According to DFT-r2SCAN, Fe-B-Nb metallic glass (26 at.% B and 12 at.% Nb, balance Fe) (remark: a learned potential made the glass) has a harmonic c$_{V}$ at 100 K of 0.211 J/g·K, a harmonic c$_{V}$ at 150 K of 0.306 J/g·K, a harmonic c$_{V}$ at 200 K of 0.365 J/g·K, a harmonic c$_{V}$ at 250 K of 0.404 J/g·K, a harmonic c$_{V}$ at 300 K of 0.431 J/g·K and a harmonic c$_{V}$ at 400 K of 0.462 J/g·K.
At the r2SCAN+rVV10 level, amorphous silicon calcium zinc zirconium oxide (Si$_{0.63}$Ca$_{0.14}$Zn$_{0.12}$Zr$_{0.11}$O$_{1.74}$) (remark: a learned potential made the glass) shows a harmonic c$_{V}$ at 100 K of 0.256 J/g·K, a harmonic c$_{V}$ at 150 K of 0.387 J/g·K, a harmonic c$_{V}$ at 200 K of 0.492 J/g·K, a harmonic c$_{V}$ at 250 K of 0.577 J/g·K, a harmonic c$_{V}$ at 300 K of 0.646 J/g·K and a harmonic c$_{V}$ at 400 K of 0.747 J/g·K.
At the r2SCAN+rVV10 level, amorphous hafnium zirconium strontium oxide (Hf$_{0.6}$Zr$_{0.33}$Sr$_{0.07}$O$_{1.93}$) (remark: a learned potential made the glass) shows a harmonic c$_{V}$ at 500 K of 0.376 J/g·K and a harmonic c$_{V}$ at 600 K of 0.388 J/g·K.
At the r2SCAN+rVV10 level, amorphous C51H49 at 2.168 g/cm³ (remark: a learned potential made the glass; the glass is under strong stress) shows a harmonic c$_{V}$ at 100 K of 0.154 J/g·K, a harmonic c$_{V}$ at 150 K of 0.322 J/g·K, a harmonic c$_{V}$ at 200 K of 0.509 J/g·K, a harmonic c$_{V}$ at 250 K of 0.711 J/g·K, a harmonic c$_{V}$ at 300 K of 0.923 J/g·K and a harmonic c$_{V}$ at 400 K of 1.34 J/g·K.
According to DFT-r2SCAN, Fe-Nb-Cr-Sc metallic glass (20 at.% Nb, 11 at.% Cr and 11 at.% Sc, balance Fe) (remark: a learned potential made the glass) has a harmonic c$_{V}$ at 100 K of 0.241 J/g·K, a harmonic c$_{V}$ at 150 K of 0.314 J/g·K, a harmonic c$_{V}$ at 200 K of 0.349 J/g·K, a harmonic c$_{V}$ at 250 K of 0.368 J/g·K, a harmonic c$_{V}$ at 300 K of 0.379 J/g·K and a harmonic c$_{V}$ at 400 K of 0.391 J/g·K.
At the r2SCAN+rVV10 level, amorphous Ti60Zr25Al15 oxide (remark: a learned potential made the glass) shows a harmonic c$_{V}$ at 100 K of 0.211 J/g·K, a harmonic c$_{V}$ at 150 K of 0.349 J/g·K, a harmonic c$_{V}$ at 200 K of 0.461 J/g·K, a harmonic c$_{V}$ at 250 K of 0.546 J/g·K, a harmonic c$_{V}$ at 300 K of 0.609 J/g·K and a harmonic c$_{V}$ at 400 K of 0.691 J/g·K.
At the DFT-r2SCAN level, a-Ti-N-Zn (26 at.% N and 12 at.% Zn, balance Ti) (remark: a learned potential made the glass; some cells are partly ordered) shows a harmonic c$_{V}$ at 100 K of 0.233 J/g·K, a harmonic c$_{V}$ at 150 K of 0.344 J/g·K, a harmonic c$_{V}$ at 200 K of 0.418 J/g·K, a harmonic c$_{V}$ at 250 K of 0.467 J/g·K, a harmonic c$_{V}$ at 300 K of 0.501 J/g·K and a harmonic c$_{V}$ at 400 K of 0.541 J/g·K.
According to r2SCAN+rVV10, a-AlHfON (29.6 at.% Al, 9.9 at.% Hf, 53.3 at.% O and 7.3 at.% N) (remark: a learned potential made the glass) has a harmonic c$_{V}$ at 100 K of 0.151 J/g·K, a harmonic c$_{V}$ at 150 K of 0.254 J/g·K, a harmonic c$_{V}$ at 200 K of 0.344 J/g·K, a harmonic c$_{V}$ at 250 K of 0.418 J/g·K, a harmonic c$_{V}$ at 300 K of 0.475 J/g·K and a harmonic c$_{V}$ at 400 K of 0.553 J/g·K.